Simulation summary

Y4InGa12 (Im-3m) | r2SCAN (remark: metallic, and in good metals electrons carry most of the heat) | Pugh's ratio B/G: 3.17 | longitudinal sound velocity v_L: 4.00 km s⁻¹ | transverse elastic wave velocity v_t: 1.88 km s⁻¹ | Debye velocity: 2.12 km s⁻¹ | characteristic Debye temperature Θ: 234 K | minimum lattice contribution to the thermal conductivity: 0.59 W/m·K
RhPt9In2 (P4/mmm) | r2SCAN | E_f: -0.28 eV per atom
Ca7Tl3N2 (Cmmm) | r2SCAN | interband ε_2 at 0.5 eV: 10 | interband ε_2 at 0.75 eV: 6.5 | interband ε_2 at 1 eV: 5.6 | interband ε_2 at 1.25 eV: 6.3 | interband ε_2 at 1.5 eV: 14 | interband ε_2 at 2 eV: 14
Rb2HgI2F2 (I4/mmm) | r2SCAN | r2SCAN band gap without spin-orbit coupling: 2.33 eV
Sr7Sn(BO3)6 (R-3) | HSE06 | calculated lowest direct bandgap: 5.76 eV | calculated E_g^SOC: 5.70 eV | calculated lowest direct bandgap including spin-orbit interaction: 5.76 eV
YAg5Te4 (Immm) | r2SCAN+rVV10 | nearest-neighbour bond length d(Ag–Te): 2.80 Å | nearest-neighbour bond length d(Y–Te): 3.12 Å
LuThS2 (R-3m) | r2SCAN | calculated E_g^SOC: 0.00 eV
RbCuScBr6 (P1) | r2SCAN+U+rVV10 | maximum sphere-projected spin moment: 0.48 Bohr magnetons